Simulation summary

| Compound | Case | Theory | Remark | ΔBE(Zn 2p) relative to the Zn mean in the defect-free film [eV] |
|---|---|---|---|---|
| amorphous In-Zn-O with In:Zn = 1:3 | Zn atom (neighbours O at 1.95, 1.95, 2.01 and 2.04 Å; nearest metal Zn at 2.78 Å; 2.17 Å from the defect) at interstitial H (charge +1; as a hydroxyl; nearest metals Zn at 2.2 Å, Zn at 2.3 Å, Zn at 2.5 Å, Zn at 2.7 Å and Zn at 2.7 Å) | r²SCAN ΔSCF | not checked against measurements; a learned potential made the glass; without the cell's charged background, about 0.2 eV higher per unit of positive charge | -0.05 |
| amorphous Ga-Zn-O with Ga:Zn = 1:5 | Zn atom (neighbours O at 1.92, 1.96, 2.00 and 2.08 Å; nearest metal Zn at 2.99 Å), defect-free, quenched sample 6 | HSE06 ΔSCF on r²SCAN geometries | not checked against measurements; a learned potential made the glass | -0.17 |